[ωB97M-V//ωB97X-D3(BJ)] gaseous InCp3, name: tris(cyclopentadienyl)indium: C 2p component of the MO emptied upon vertical ionization = 98 %, rms radius of the orbital vacated by ionization without geometry relaxation = 2.2 Å
[ωB97M-V//ωB97X-D3(BJ)] gaseous W(O)Et4, name: tetraethyloxotungsten: C 2p component of the MO emptied upon vertical ionization = 54 %, W 5d component of the MO emptied upon vertical ionization = 19 %, O 2p component of the MO emptied upon vertical ionization = 13 %, H 1s component of the MO emptied upon vertical ionization = 8 %, rms radius of the orbital vacated by ionization without geometry relaxation = 2.1 Å
[ωB97M-V//ωB97X-D3(BJ)] gaseous NbPhCl4, name: tetrachloro(phenyl)niobium: C 2p component of the MO emptied upon vertical ionization = 87 %, Cl 3p component of the MO emptied upon vertical ionization = 11 %, rms radius of the orbital vacated by ionization without geometry relaxation = 2.1 Å